Calculated properties

A Zn atom (bonded to 4 O; 3.89 Å from the defect) at an O vacancy (charge +2; the missing O was bonded to 1 Ga and 3 Zn; nearest metals Zn at 1.8 Å, Zn at 2.1 Å, Zn at 2.3 Å, Ga at 2.5 Å and Zn at 3.2 Å) in a-GaZnO (Ga:Zn = 1:5) was studied in r²SCAN (remark: not checked against measurements; a learned potential made the glass; without the cell's charged background, about 0.2 eV higher per unit of positive charge; with the core hole its sign may differ), where its initial-state Zn 1s core-level binding energy shift relative to the Zn average in the defect-free film equals 0.20 eV and its Zn 1s binding energy shift in the initial-state approximation, relative to the same atom without the defect equals 0.01 eV.

A Zn atom (bonded to 5 O; 3.86 Å from the defect) at an O vacancy holding one H (charge +1; as H on metal; the missing O was bonded to 2 In and 2 Zn; nearest metals In at 1.9 Å, Zn at 2.0 Å, Zn at 2.2 Å, In at 3.0 Å and Ga at 3.0 Å) in a-InGaZnO (In:Ga:Zn = 1:1:4) was studied in r²SCAN (remark: not checked against measurements; a learned potential made the glass; without the cell's charged background, about 0.2 eV higher per unit of positive charge; with the core hole its sign may differ), where its initial-state Zn 1s core-level binding energy shift relative to the Zn average in the defect-free film equals -0.22 eV and its Zn 1s binding energy shift in the initial-state approximation, relative to the same atom without the defect equals 0.36 eV.

Within r²SCAN, a Zn atom (bonded to 4 O; 2.47 Å from the defect) (the higher in shift of 2 such) at interstitial H (charge -1; as a hydroxyl; nearest metals Zn at 2.4 Å, Zn at 2.5 Å, Zn at 2.5 Å, Zn at 2.6 Å and In at 3.0 Å) in amorphous In-Zn oxide (In:Zn = 2:1) (remark: not checked against measurements; a learned potential made the glass; it may ionize in a larger cell; metals trap two of the electrons, and in HSE06 such forms are almost never as stable as charge +1; without the cell's charged background, about 0.2 eV higher per unit of positive charge; with the core hole its sign may differ) is found to have an initial-state Zn 1s core-level binding energy shift relative to the Zn average in the defect-free film of 0.44 eV and a Zn 1s binding energy shift in the initial-state approximation, relative to the same atom without the defect of 0.21 eV.

Within r²SCAN, a Zn atom (bonded to 4 O; 3.29 Å from the defect) at an O vacancy holding two H (charge +2; as one H on metal and a hydroxyl; the missing O was bonded to 2 In and 2 Zn; nearest metals Zn at 1.8 Å, In at 2.4 Å, In at 2.4 Å, Zn at 2.8 Å and Zn at 3.6 Å) in a-InZnO (In:Zn = 1:5) (remark: not checked against measurements; a learned potential made the glass; without the cell's charged background, about 0.2 eV higher per unit of positive charge; with the core hole its sign may differ) is found to have an initial-state Zn 1s core-level binding energy shift relative to the Zn average in the defect-free film of 0.28 eV and a Zn 1s binding energy shift in the initial-state approximation, relative to the same atom without the defect of 0.06 eV.